First-principles data

formula, symmetry, system, functional, calculated E_gap [eV], experimental value
V3Cu2, "I4/mmm, tetragonal", -, vdW-DF2, 0.0, -
In3Ni2, "Immm, orthorhombic", -, HSE06 hybrid DFT, 0.0, -
TaOsFeZn, "Imm2, orthorhombic", -, HISS, 0.0, -
zinc blende CdSe, -, -0.8% uniaxial strain along [111], HSE06 hybrid DFT, 1.5, "unstrained CdSe (zincblende, F-43m): band gap = 1.7 eV (300 K)"
Zr3SiO8, "I-42m, tetragonal", -, DSH, 6.8, -
HgTl2PbBr4, C2/m, -, optB86b-vdW, 1.9, -
Ag2SrSnCl6, "R3, rhombohedral", -, HSE06 hybrid DFT, 4.3, -
ZnCdP4, "Pc, monoclinic", -, DFT (PBEsol), 1.3, -